First-principles data

When the insertion reaction Al(CH3)2Cl + SiHCl → Al(SiHClCH3)(CH3)Cl in the gas phase is calculated with ωB97X-D3(BJ), the Al-C distance (reacting bond in the first reactant) is 1.94 Å, the Al-C Mayer bond order (reacting bond in the first reactant) is 1.10 and the Hirshfeld charge on the Al in the first reactant is 0.58 e. When the exchange reaction Al(C2H5)2Cl(g) + Zn(C2H5)2(g) → Al(C2H5)3(g) + Zn(C2H5)Cl(g) is calculated with ωB97X-D3(BJ), the Al-C distance (new bond in the first product) is 1.96 Å, the Al-C Mayer bond order (new bond in the first product) is 1.03, the Hirshfeld charge on the Al in the first product is 0.57 e, the Zn-Cl distance (new bond in the second product) is 2.11 Å, the Zn-Cl Mayer bond order (new bond in the second product) is 1.02 and the Hirshfeld charge on the Zn in the second product is 0.50 e.